Calculated properties

Formula & Space group & measured & Method & Remark & Result \\
\hline
TeO3 & R-3c & - & HSE06 & or more & least vertical distance from the electrons' band to the next, near its edge, in HSE06 3 eV \\
Pt(111) (Fm$\bar{3}$m) on an InN(0001)A (P6$_{3}$mc) substrate & - & - & r2SCAN+rVV10 & this method failed a lab check: work of separation & work of separation 3.20 J/m² \\
NiSrO$_{3}$ & Pnma & - & HSE06 & - & computed band gap 3.3 eV \\
Ba$_{3}$SiO$_{5}$(110) (I4/mcm) on a TiO$_{2}$(101) (I4$_{1}$/amd) substrate & - & - & r2SCAN+rVV10 & - & work of separation 1.62 J/m²; shortest distance across 1.77 Å; interface dipole -3.03 eV \\
Ti$_{3}$AlC(100) (Pm$\bar{3}$m) on a NaBr(100) (Fm$\bar{3}$m) substrate & - & - & r2SCAN+rVV10 & - & shortest distance across 2.82 Å; interface dipole 1.48 eV \\
R-3m PtCoO2(01-12) on Pm-3m SrMg(110) & - & - & r2SCAN+rVV10 & - & work of separation 2.51 J/m²; shortest distance across 2.27 Å; contact potential 2.35 eV \\
W(110)/polar orthorhombic hafnia-structured HfO$_{2}$(100) interface & - & - & r2SCAN+rVV10 & - & spacing 1.52 Å \\
PtIn$_{2}$(111) (Fm$\bar{3}$m)/ZnS(111)A (F$\bar{4}$3m), coincidence cell 3 & - & - & r2SCAN+rVV10 with HSE06 band edges & this method failed a lab check: a barrier's change between two metals on one substrate & electron barrier 1.84 eV; hole barrier 1.57 eV \\
PtCoO$_{2}$(11$\bar{2}$0) (R$\bar{3}$m) on a CuAlO$_{2}$(11$\bar{2}$0) (R$\bar{3}$m) substrate, coincidence cell 2 & - & - & r2SCAN+rVV10 & this method failed a lab check: work of separation & work of separation 3.91 J/m² \\
interface of Ge with GaAs$_{1-x}$Sb$_{x}$ (x = 0.5), coherently strained to (110)-oriented In$_{0.1875}$Al$_{0.125}$Ga$_{0.6875}$As & - & - & HSE06+SOC & - & hole barrier from the first layer into the second 0.0705 eV; computed first layer's gap 0.447 eV; computed second layer's gap 0.837 eV \\
LiOH(001) (P4/nmm)/Sr$_{3}$GeO(010) (Pnma) heterojunction & - & - & r2SCAN+rVV10 with HSE06 band edges & - & valence offset (film less substrate) -5.41 eV; conduction offset (film less substrate) 0.120 eV \\
Ir(110) (Fm$\bar{3}$m) on a Mo(110) (Im$\bar{3}$m) substrate & - & - & r2SCAN+rVV10 & - & work of separation 5.95 J/m²; shortest distance across 2.52 Å; contact potential 0.350 eV \\
Ge0.875Sn0.125/Si0.75Ge0.125Sn0.125 on Si0.59Ge0.41(001) & - & - & HSE06+SOC & - & hole barrier from the first layer into the second 0.702 eV; computed second layer's gap 0.724 eV \\
Zr on Ge(111) & - & - & r2SCAN & - & interface energy -2.19 J/m² \\
ZnAl$_{2}$O$_{4}$(110) (Fd$\bar{3}$m)/Si(110) (Fd$\bar{3}$m) heterojunction & - & - & r2SCAN+rVV10 with HSE06 band edges & - & valence offset (film less substrate) -3.26 eV; conduction offset (film less substrate) 1.67 eV \\
Fe(110) (Im$\bar{3}$m) on a Sc$_{2}$Si$_{2}$O$_{7}$(010) (C2/m) substrate & - & - & r2SCAN+rVV10 & - & shortest distance across 2.03 Å; interface dipole 1.95 eV \\
YRe4P2 & P42/mnm & - & r2SCAN & - & volume 15 Å³/atom \\
Ba$_{2}$ZnO$_{3}$(001) (C2/c) on a SnSe(100) (Pnma) substrate & - & - & r2SCAN+rVV10 & - & work of separation 0.659 J/m²; shortest distance across 2.10 Å; interface dipole -1.64 eV \\
monolayer InSe in contact with Ca$_{2}$N & - & - & r2SCAN+rVV10 & the sheet didn't stay whole & unrelaxed work of separation 2.52 J/m²; spacing 2.41 Å; work function of the contact 3.59 eV; change of vacuum level on adding the sheet 0.954 eV \\
CaF$_{2}$(110) (Fm$\bar{3}$m) on a GdScO$_{3}$(100) (Pnma) substrate & - & - & r2SCAN+rVV10 & - & work of separation 1.25 J/m²; shortest distance across 2.24 Å; interface dipole -1.57 eV \\
HfO$_{2}$(11$\bar{1}$) (P2$_{1}$/c) on an Y$_{2}$SiO$_{5}$(10$\bar{1}$) (C2/c) substrate & - & - & r2SCAN+rVV10 & - & work of separation 1.65 J/m²; shortest distance across 2.05 Å; interface dipole 0.360 eV \\
MoB(001) (I4$_{1}$/amd) on a MgF$_{2}$(100) (P4$_{2}$/mnm) substrate & - & - & r2SCAN+rVV10 & - & shortest distance across 2.22 Å; interface dipole -0.172 eV \\
NbC(100) (Fm$\bar{3}$m)/CaO(100) (Fm$\bar{3}$m) & - & - & r2SCAN+rVV10 with HSE06 band edges & this method failed a lab check: a barrier's change between two metals on one substrate & electron barrier 1.75 eV; hole barrier 3.57 eV \\
Be$_{3}$Mo$_{2}$B$_{2}$ & C2/m & - & r2SCAN & - & volume 9 Å³/atom \\
Al(111) (Fm$\bar{3}$m) on an AlSb(110) (F$\bar{4}$3m) substrate & - & - & r2SCAN+rVV10 & this method failed a lab check: work of separation & work of separation 0.894 J/m² \\
Cu(100) (Fm$\bar{3}$m) on a WC(10$\bar{1}$0) (P$\bar{6}$m2) substrate & - & - & r2SCAN+rVV10 & - & work of separation 3.59 J/m²; shortest distance across 1.91 Å; contact potential -0.862 eV \\
NaBr(100) (Fm$\bar{3}$m)/WSe$_{2}$(0001) (P6$_{3}$/mmc) heterojunction & - & - & r2SCAN+rVV10 with HSE06 band edges & - & valence offset (film less substrate) -1.76 eV; conduction offset (film less substrate) 2.16 eV \\
Ca$_{4}$As$_{2}$O(001) (I4/mmm) on a CuI(110) (F$\bar{4}$3m) substrate & - & - & r2SCAN+rVV10 & - & work of separation 0.681 J/m²; shortest distance across 2.28 Å; interface dipole -1.10 eV \\
F-43m GaSb(110) on I-42d ZnSnSb2(110) & - & - & r2SCAN+rVV10 & - & work of separation 1.31 J/m²; shortest distance across 2.62 Å; interface dipole -0.0108 eV \\
a-Si$_{0.8}$Al$_{0.2}$O$_{1.9}$ in contact with GaN & - & - & dielectric-dependent PBE0 & a learned potential made the glass & computed insulator gap 8.98 eV \\
HfS$_{2}$/WSSe bilayer & - & - & HSE06 with r2SCAN's spin-orbit shift & - & computed lower sheet's gap 1.90 eV; computed upper sheet's gap 2.01 eV \\
Ge(100) (Fd$\bar{3}$m)/HfO$_{2}$(001) (P4$_{2}$/nmc) heterojunction & - & the interface of Ge with HfO2: valence band offset = 3 eV (Ge's edge is the higher, MOCVD film, internal photoemission), conduction band offset = 2 eV (HfO2's edge is the higher, ALD film, internal photoemission) & r2SCAN+rVV10 with HSE06 band edges & - & valence offset (film less substrate) 4.70 eV; conduction offset (film less substrate) -0.936 eV \\